Simulation summary

CaMgTe$_{2}$Mo$_{2}$O$_{12}$ in P$\bar{4}$, No. 81 by HSE06 hybrid DFT (remark: doubtful: it includes the strain energy of another functional's geometry) => energy of mixing from MgTeMoO6 and CaTeMoO6 in the P21212 structure -2.334 meV/atom